First-principles data

[PET-OMAD-S (machine-learned potential)] ZnTe (P63/mmc): energy relative to the wurtzite structure = 257.3 meV/atom
[MS2] CdSe (P63/mmc) (remark: doubtful: it includes the strain energy of another functional's geometry): energy relative to the wurtzite structure = 123.3 meV/atom
[r²SCAN+rVV10] BN (P63/mmc): energy relative to the wurtzite structure = 1842 meV/atom
[MS2] zinc-blende BP (F-43m): energy relative to the wurtzite structure = -13.23 meV/atom
[SCAN] ZnO (F-43m) (remark: doubtful: it includes the strain energy of another functional's geometry): energy relative to the wurtzite structure = 8.06 meV/atom
[DFT (PBE)] rock-salt CdS: energy relative to the wurtzite structure = 140.9 meV/atom